DFT results

Al2O3 (amorphous, 7.2 surface OH per nm²), surface Al atom (bonded to 4 O, and to C of the adsorbate; 1.6 Å below the adsorbate-free surface's top heavy atom) beside intact adsorbed MgCp2, adsorbed at an areal density of 0.90/nm²
functional: r2SCAN+rVV10
remark: one small patch, and a learned potential made the glass; the surface is metastable, as it has a lower form; partly dissociated, with a bond stretched by over 18%; a bond of the surface opens
smallest bond length d(Al–O): 1.87 Å
longest Al–O bond length: 1.96 Å
substrate–adsorbate bond distance d(Al–C): 2.08 Å